{"compound": "perovskite-type KNbO3", "system": "(111) film at -2% biaxial strain, space group R3m, pseudocubic axes a ≤ b ≤ c", "method": "PBEsol", "remark": "the same calculation in PBEsol on the r2SCAN+rVV10 structure missed its lab check", "ε∞,aa": 5.71, "electronic dielectric constant ε∞ along b": 5.71, "ε∞ along c": 5.71}